Calculated properties

Compound; Symmetry; Functional; V/N [Å³/atom]
Ga2In4TeSe5; Cm, monoclinic; PET-OMat-S+D3(BJ) (machine-learned potential); 28.6
TiSiO4; I4_1md, tetragonal; rigid-ion Morse (force field); 9.4
InAuNI; C2, monoclinic; PBE; 25.1
Zr3N2; R-3c; PET-MAD-S 1.6 (machine-learned potential); 14.5
Si4CSn3; Pmm2, orthorhombic; GFN1-xTB (tight binding); 21.1
hafnium cobalt nickel silicide Hf2CoNi3Si4; C222, orthorhombic; r2SCAN; 13.3
Ba-Al compound BaAl4; I4/mmm, tetragonal; MACE-MPA-0 (machine-learned potential); 23.7
ZrHf3Si4Se4; I4mm, tetragonal; PET-OMAD-S+D3(BJ) (machine-learned potential); 17.0